DFT results

Task: estimate the r2SCAN+SOC result for InGaSSe2 [Cc] (remark: doubtful: it includes the strain energy of another functional's geometry).
Answer: alloy formation enthalpy from the Imm2 parent compounds Ga2SSe2 and In2SSe2 -2.050 meV atom⁻¹